Computed values

Q: What does PBEsol give for Ca2AsBr (P3m1) (on the lattice of Cd2AsBr)?
A: The lowest optical-branch frequency at the BZ center (negative for an imaginary mode) is -30.97 cm^-1.

Task: estimate the LDA result for MgGeO₂ (P4mm) (remark: doubtful).
Answer: lowest optical-branch frequency at the BZ center (negative for an imaginary mode) 123.0 cm^-1

Q: What does BLYP give for InAgOS (R3m)?
A: The lowest optical-branch frequency at the BZ center (negative for an imaginary mode) is 42.66 cm^-1.

Q: What does PBEsol give for K3LiCr2O8 (P-3m1)?
A: The lowest optical-branch frequency at the BZ center (negative for an imaginary mode) is 40.50 cm^-1.